First-principles data

| crystal | space group | system | theory | remark | A_iso(²⁵Mg) [MHz] | anisotropic ²⁵Mg hyperfine coupling constant b (A∥ = a + 2b) [MHz] |
|---|---|---|---|---|---|---|
| MgO | Fm-3m | Na on Mg's site next to a vacancy of Mg, charge +1, spin 2, about C2v symmetry, nucleus: Mg with 6 O at 2.00 to 2.23 Å, 4.7 Å from the atom with the most spin, mean of 2 alike | DD-PBE0 on HSE06 geometries | the isotropic part lacks core polarization | 1.39 | -0.23 |
| diamond (carbon) | - | defect pair of magnesium on a lattice site and tin on a lattice site (Mg(C)–Sn(C)), charge -1, spin 1/2, about C1 symmetry, nucleus: Mg with 9 C at 1.82 to 2.07 Å and 1 Sn at 2.30 Å, part of the defect, 1.82 Å from the atom with the most spin | HSE06 hybrid DFT | the isotropic part lacks core polarization | 3.56 | -0.34 |
| cubic boron nitride | - | defect pair of carbon substituting for nitrogen and magnesium substituting for boron (C(N)–Mg(B)), charge +1, spin 1/2, about C1 symmetry, nucleus: Mg with 3 N at 1.86 to 1.93 Å and 1 C at 1.92 Å, part of the defect, 1.93 Å from the atom with the most spin | HSE06 hybrid DFT | probably depends on the cell's size; the isotropic part lacks core polarization | 11.0 | -2.26 |
| HZO | Pc | defect pair of lanthanum substituting for hafnium and magnesium substituting for hafnium (La(Hf)–Mg(Hf)), polar orthorhombic phase, Hf and Zr in alternate (001) planes, charge 0, spin 1/2, about C1 symmetry, nucleus: Mg with 6 O at 2.00 to 2.27 Å, part of the defect, 3.09 Å from the atom with the most spin | DD-PBE0 on HSE06 geometries | a lower, rearranged state exists; the isotropic part lacks core polarization | 0.28 | -0.12 |
| aluminum nitride | - | defect pair of calcium substituting for aluminum and magnesium substituting for aluminum (Ca(Al)–Mg(Al)), charge +1, spin 3/2, about Cs symmetry, nucleus: Mg with 4 N at 1.98 to 2.11 Å, part of the defect, 2.11 Å from the atom with the most spin | PBEsol on HSE06 geometries | a state with opposed spins is lower; the ground state is unsure; the isotropic part lacks core polarization | 1.14 | -0.25 |
| alpha-quartz silica | - | defect pair of magnesium substituting for silicon and a potassium interstitial (Mg(Si)–K(i)), charge 0, spin 1/2, about C1 symmetry, nucleus: Mg with 4 O at 1.82 to 2.03 Å, part of the defect, 1.88 Å from the atom with the most spin | r2SCAN on HSE06 geometries | HSE06, which gave the structure, may spread the hole too far; the isotropic part lacks core polarization | 3.69 | -0.22 |